a-InGaZnO4 model prepared by cooling at 270 K/ps, O atom (bonded to 1 In, 1 Ga and 1 Zn; 3.62 Å from the defect) at an O vacancy holding two H (charge 0; as two H on metals; the missing O was bonded to 3 Zn; nearest metals Zn at 1.6 Å, Zn at 2.1 Å, Zn at 2.3 Å, Zn at 3.1 Å and In at 3.7 Å) | r2SCAN (remark: such values missed their lab check; a learned potential made the glass) | ¹⁷O quadrupole coupling C_Q (eQV_zz/h) 3.54 MHz | quadrupole asymmetry parameter η 0.14